First-principles data

Task: estimate the LDA result for AuZn$_5$ in P$\bar{6}$2m, #189.
Answer: volume 13.7 Å³/atom

Q: What does r2SCAN give for Sn3PbSi2 in Imm2?
A: The volume is 30.7 Å³/atom.